Calculated properties

| compound | space group | system | method | result |
|---|---|---|---|---|
| Hf2TiN | Immm | (100) surface, 11.3 Å film | vdW-DF-cx | near-Fermi-level density of states (DOS, window half-width ≈ 0.2 eV) 0.918 states/eV per atom |
| Ga2In2IrSr | Pmma, No. 51 | neutral Ir vacancy (V(Ir)), 24-atom host supercell, chemical potentials taken from the elemental phases | PET-MAD-S 1.6 (machine-learned potential) | formation energy E_f 2.11 eV |